We ran r2SCAN+U on alpha-quartz-type FePO4 (P3121) and found that its average potential for lithium uptake down to 1.5 V is 2.70 V, its capacity for lithium uptake on discharge to 1.5 V is 533 mAh/g, its volume change on Li uptake down to 1.5 V is 7 % and its maximum relative contribution of iron reduction to the capacity is 100 %.

When cobalt(II) pyroarsenate (C2, monoclinic) is calculated with r2SCAN+U, the average potential for lithium uptake down to 1.5 V is 2.75 V, the capacity for lithium uptake on discharge to 1.5 V is 371 mAh/g, the volume change on Li uptake down to 1.5 V is 32 % and the maximum relative contribution of cobalt reduction to the capacity is 76 %.